Within DFT-r2SCAN, Sc4Zr3TiCo8 in Pm-3m (remark: doubtful) is found to have an alloy formation enthalpy from the Fm$\bar{3}$m parent compounds ScTiCo$_{2}$ and ScZrCo$_{2}$ of 7.135 meV atom⁻¹, a Hill-averaged Poisson ratio of 0.244, a longitudinal sound velocity v$_{l}$ (polycrystalline) of 5.860 km s⁻¹, a transverse acoustic velocity v$_{T}$ in polycrystalline form of 3.408 km s⁻¹ and an elastic Debye temperature θ$_{D}$ of 450.6 K.